First-principles data

Ni$_{3}$Si (Pm-3m), diffusion of interstitial H | RPBE on rescaled r2SCAN geometries (remark: not checked against measurements) | activation barrier for 3D migration neglecting zero-point vibrational energy 1.23 eV | 3D diffusion barrier with r2SCAN zero-point correction 1.23 eV
Pd (Fm-3m), diffusion of interstitial N | RPBE on rescaled r2SCAN geometries (remark: the same calculation in r2SCAN missed its lab check on diffusivities; run without spin, though r2SCAN would give the crystal moments) | activation barrier for 3D migration neglecting zero-point vibrational energy 0.89 eV | 3D diffusion barrier with r2SCAN zero-point correction 0.86 eV
TiN (Fm-3m), diffusion of interstitial He | r2SCAN+rVV10 on rescaled r2SCAN geometries (remark: not checked against measurements) | activation barrier for 3D migration neglecting zero-point vibrational energy 0.84 eV | 3D diffusion barrier with r2SCAN zero-point correction 0.81 eV
CuAl$_{2}$ (I4/mcm), diffusion of interstitial C | PBEsol on rescaled r2SCAN geometries (remark: not checked against measurements) | activation barrier for 3D migration neglecting zero-point vibrational energy 1.88 eV | 3D diffusion barrier with r2SCAN zero-point correction 1.85 eV
AuAl$_{2}$ (Fm-3m), diffusion of interstitial F | DFT (r2SCAN) (remark: not checked against measurements; the barrier differs much at the rougher settings that chose the path; in at least one functional the barrier is too small to resolve) | activation barrier for 3D migration neglecting zero-point vibrational energy 0.22 eV | migration energy for three-dimensional diffusion including zero-point energy 0.19 eV
RuTi (Pm-3m), H migration by the interstitial mechanism | DFT (r2SCAN) (remark: not checked against measurements) | activation barrier for 3D migration neglecting zero-point vibrational energy 0.36 eV | migration energy for three-dimensional diffusion including zero-point energy 0.35 eV
Al (Fm-3m), diffusion of interstitial O | PBEsol on rescaled r2SCAN geometries (remark: the same calculation in r2SCAN missed its lab check on diffusivities) | activation barrier for 3D migration neglecting zero-point vibrational energy 1.08 eV | 3D diffusion barrier with r2SCAN zero-point correction 1.05 eV
NiSi (Pnma), S migration by the interstitial mechanism, at rest S takes a site of Ni and pushes that atom out | DFT (r2SCAN) (remark: not checked against measurements; the small cell strains the saddle, raising its energy; an unconverged hop may be higher; a lower path may have been missed) | activation barrier for 3D migration neglecting zero-point vibrational energy 1.56 eV | migration energy for three-dimensional diffusion including zero-point energy 1.56 eV
Cu (Fm-3m), diffusion of interstitial P | PBEsol on rescaled r2SCAN geometries (remark: not checked against measurements) | activation barrier for 3D migration neglecting zero-point vibrational energy 0.64 eV | 3D diffusion barrier with r2SCAN zero-point correction 0.62 eV
Al$_{3}$Sc (Pm-3m), diffusion of interstitial O | r2SCAN+rVV10 on rescaled r2SCAN geometries (remark: not checked against measurements) | activation barrier for 3D migration neglecting zero-point vibrational energy 0.58 eV | 3D diffusion barrier with r2SCAN zero-point correction 0.54 eV
OsAl (Pm-3m), diffusion of interstitial Cl | RPBE on rescaled r2SCAN geometries (remark: not checked against measurements; the small cell strains the saddle, raising its energy; the barrier differs much at the rougher settings that chose the path) | activation barrier for 3D migration neglecting zero-point vibrational energy 0.78 eV | 3D diffusion barrier with r2SCAN zero-point correction 0.77 eV
V (Im-3m), H migration by the interstitial mechanism | RPBE on rescaled r2SCAN geometries (remark: the same calculation in r2SCAN missed its lab check on activation energies; run without spin, though r2SCAN would give the crystal moments) | activation barrier for 3D migration neglecting zero-point vibrational energy 0.10 eV | 3D diffusion barrier with r2SCAN zero-point correction 0.05 eV
Ta (Im-3m), diffusion of interstitial F | DFT (r2SCAN) (remark: not checked against measurements) | activation barrier for 3D migration neglecting zero-point vibrational energy 0.50 eV | migration energy for three-dimensional diffusion including zero-point energy 0.49 eV
Ni (Fm-3m), N migration by the interstitial mechanism, ferromagnetic | RPBE (remark: this method missed its lab check on diffusivities) | activation barrier for 3D migration neglecting zero-point vibrational energy 1.25 eV | migration energy for three-dimensional diffusion including zero-point energy 1.23 eV
Rh (Fm-3m), S migration by the interstitial mechanism | RPBE on rescaled r2SCAN geometries (remark: not checked against measurements; the small cell strains the saddle, raising its energy) | activation barrier for 3D migration neglecting zero-point vibrational energy 1.78 eV | 3D diffusion barrier with r2SCAN zero-point correction 1.76 eV
Ni$_{3}$Al (Pm-3m), diffusion of interstitial F | RPBE on rescaled r2SCAN geometries (remark: not checked against measurements; run without spin, though r2SCAN would give the crystal moments) | activation barrier for 3D migration neglecting zero-point vibrational energy 0.37 eV | 3D diffusion barrier with r2SCAN zero-point correction 0.33 eV